When a sheet of GeSe (+0.75% biaxial strain in its plane) is calculated with DFT-LDA, the elastic strain energy is 0.402 meV atom⁻¹ and the mean normal membrane stress (tension positive) is 0.319 N/m.

We ran MACE-MPA-0 (machine-learned potential) on BaSrMn₂O₆ (No. 187) (-2.4% [1-100] uniaxial strain) (remark: not the ground state) and found that its elastic strain energy is 3.456 meV atom⁻¹ and its uniaxial normal stress (compression negative) is -3.382 GPa.

We ran rev-vdW-DF2 on Sn₂Sb₂Te₅ (No. 160) (+1% isotropic strain within the (0001) plane) and found that its elastic strain energy is 1.251 meV atom⁻¹ and its average in-plane stress (σxx + σyy)/2 (tensile > 0) is 0.593 GPa.

We ran DFT (PBEsol) on Ag₃In (No. 164) (-2.4% isotropic strain within the (0001) plane) and found that its elastic strain energy is 11.94 meV atom⁻¹ and its average in-plane stress (σxx + σyy)/2 (tensile > 0) is -4.559 GPa.

We ran r2SCAN meta-GGA on ordered CoGe₀.₅Si₀.₅ (No. 4) (uniaxial [100] strain of +1.5%, laterally clamped) and found that its elastic strain energy is 2.480 meV atom⁻¹ and its uniaxial normal stress (compression negative) is 4.696 GPa.

When ordered Ge₀.₆₂₅Si₀.₃₇₅ (No. 156) (-1.2% isotropic strain within the (0001) plane) is calculated with PET-OMat-S (machine-learned potential), the elastic strain energy is 3.522 meV atom⁻¹ and the average in-plane stress (σxx + σyy)/2 (tensile > 0) is -2.139 GPa.

When KCu4Se3 (P4/mmm) (-1.2% uniaxial strain along [100]) is calculated with MACE-MPA-0 (machine-learned potential), the elastic strain energy is 0.421 meV atom⁻¹ and the uniaxial normal stress (compression negative) is -0.554 GPa.

When Pt5CoSi2Ge (Pm) (+2% biaxial strain in the (001) plane) is calculated with MACE-MPA-0 (machine-learned potential), the elastic strain energy is 7.435 meV atom⁻¹ and the average in-plane stress (σxx + σyy)/2 (tensile > 0) is 3.942 GPa.

We ran rev-vdW-DF2 on hexagonal GeSb4Te7 (P-3m1) (-1% biaxial strain in the (0001) plane) and found that its elastic strain energy is 1.427 meV atom⁻¹ and its average in-plane stress (σxx + σyy)/2 (tensile > 0) is -0.729 GPa.

When Ta3NbC4 (Pm-3m) (+0.8% biaxial strain in the (001) plane) is calculated with DFT (PBEsol) (remark: doubtful: it includes the strain energy of another functional's geometry), the elastic strain energy is 8.700 meV atom⁻¹.

We ran GFN1-xTB (tight binding) on Pb4SSe3 (I4/mmm) (+2.25% uniaxial strain along [001]) and found that its elastic strain energy is 10.84 meV atom⁻¹ and its uniaxial normal stress (compression negative) is 5.828 GPa.

When NaCl-type NaBr (-3.6% isotropic strain within the (001) plane) is calculated with CHGNet 0.3.0 (machine-learned potential), the elastic strain energy is 8.648 meV atom⁻¹ and the average in-plane stress (σxx + σyy)/2 (tensile > 0) is -1.322 GPa.

When ordered Cd₀.₂Zn₀.₈Se (No. 119) (uniaxial [110] strain of +1.6%, laterally clamped) is calculated with PET-OMat-S (machine-learned potential), the elastic strain energy is 1.463 meV atom⁻¹ and the uniaxial normal stress (compression negative) is 1.160 GPa.

When Cu₂CdHfO₄ (No. 12) (+2% isotropic strain within the (001) plane) is calculated with DFT (PBE), the elastic strain energy is 7.303 meV atom⁻¹ and the average in-plane stress (σxx + σyy)/2 (tensile > 0) is 4.054 GPa.

We ran PET-OMat-S (machine-learned potential) on B₅NP₄ (No. 8) (uniaxial [010] strain of -3%, laterally clamped) and found that its elastic strain energy is 11.73 meV atom⁻¹ and its uniaxial normal stress (compression negative) is -12.33 GPa.

When PdAu₄Cu₃Sn₄ (No. 12) (-2.4% [001] uniaxial strain) is calculated with r2SCAN meta-GGA (remark: doubtful), the elastic strain energy is 3.415 meV atom⁻¹.

We ran PET-OMat-S (machine-learned potential) on hexagonal perovskite RbNiCl₃ ((0001) biaxial strain, ε∥ = -3%, ε⊥ = 0) and found that its elastic strain energy is 6.560 meV atom⁻¹ and its average in-plane stress (σxx + σyy)/2 (tensile > 0) is -1.515 GPa.

When W6Mo (Fmmm) (+1.5% uniaxial strain along [010]) is calculated with GFN1-xTB (tight binding), the elastic strain energy is 3.431 meV atom⁻¹ and the uniaxial normal stress (compression negative) is 4.540 GPa.

We ran DFT-LDA on Co₃Ni₃Cd₂C₂ (No. 99) (+1.5% isotropic strain within the (110) plane) (remark: doubtful) and found that its elastic strain energy is 5.827 meV atom⁻¹ and its average in-plane stress (σxx + σyy)/2 (tensile > 0) is 5.603 GPa.

We ran vdW-DF-cx on w-BN (No. 186) (+1% [0001] uniaxial strain) and found that its elastic strain energy is 1.919 meV atom⁻¹ and its uniaxial normal stress (compression negative) is 10.02 GPa.

We ran DFT (PBEsol) on AuAg9In2 (Cmmm) (+1.6% uniaxial strain along [100], other dimensions held) (remark: doubtful) and found that its elastic strain energy is 2.211 meV atom⁻¹.

We ran MACE-MPA-0 (machine-learned potential) on In₂AlGaO₆ (No. 8) (-0.75% isotropic strain within the (001) plane) and found that its elastic strain energy is 1.164 meV atom⁻¹ and its average in-plane stress (σxx + σyy)/2 (tensile > 0) is -2.006 GPa.

When BiRuO3 (R3c) (+1.5% uniaxial strain along [0001], other dimensions held) is calculated with SevenNet-l3i5 (machine-learned potential), the elastic strain energy is 1.133 meV atom⁻¹ and the uniaxial normal stress (compression negative) is 1.887 GPa.

When WNb₂C₃ (No. 164) (+2% isotropic strain within the (0001) plane) is calculated with PET-OMAD-S (machine-learned potential), the elastic strain energy is 9.747 meV atom⁻¹ and the average in-plane stress (σxx + σyy)/2 (tensile > 0) is 7.475 GPa.

When monoclinic ZrO₂ (+0.8% isotropic strain within the (100) plane) is calculated with rigid-ion Morse (force field), the elastic strain energy is 2.291 meV atom⁻¹ and the average in-plane stress (σxx + σyy)/2 (tensile > 0) is 3.797 GPa.

When YSiGeNbS8 (I-4m2) (-1% biaxial strain in the (001) plane) is calculated with DFT (PBE), the elastic strain energy is 1.719 meV atom⁻¹ and the average in-plane stress (σxx + σyy)/2 (tensile > 0) is -1.260 GPa.

When cubic BAs (+0.5% isotropic strain within the (001) plane) is calculated with SCAN, the elastic strain energy is 0.603 meV atom⁻¹ and the average in-plane stress (σxx + σyy)/2 (tensile > 0) is 1.640 GPa.

We ran DFT (PBEsol) on GeSi₂O₆ (No. 21) ((001) biaxial strain, ε∥ = -1.5%, ε⊥ = 0) and found that its elastic strain energy is 5.639 meV atom⁻¹ and its average in-plane stress (σxx + σyy)/2 (tensile > 0) is -3.773 GPa.

When FePtNi₆ (No. 123) (-4.5% isotropic strain within the (001) plane) is calculated with DFT (PBEsol) (remark: doubtful), the elastic strain energy is 50.74 meV atom⁻¹.

We ran DFT (PBEsol) on PtPdTe₄ (No. 14) (-1.2% [001] uniaxial strain) and found that its elastic strain energy is 0.984 meV atom⁻¹ and its uniaxial normal stress (compression negative) is -0.987 GPa.

We ran MACE-MPA-0 (machine-learned potential) on RuCuAl₂ (No. 67) (+3% shear, axes [010] and [001]) and found that its elastic strain energy is 3.389 meV atom⁻¹ and its τ_shear is 2.678 GPa.

We ran PET-OMat-S (machine-learned potential) on SrMnSbF (No. 129) (+3% [001] uniaxial strain) and found that its elastic strain energy is -165.4 meV atom⁻¹ and its uniaxial normal stress (compression negative) is 3.872 GPa.